DFT (PBEsol) gives H on Sb's site in zinc-blende GaSb [F-43m] (charge -2, H relaxed off the site, like an interstitial beside a vacancy) (remark: from a small supercell, whose images affect the defect strongly) a distance from H to Ga (the nearest Ga among the neighbors of H and of its starting site) of 1.70 Å, a distance from H to Ga (the 2nd nearest Ga among the neighbors of H and of its starting site) of 1.75 Å, a distance from H to Sb (the 2 nearest Sb among the neighbors of H and of its starting site) of 3.37 Å and a distance from H to Ga (the 3rd to 4th nearest Ga among the neighbors of H and of its starting site) of 3.44 Å.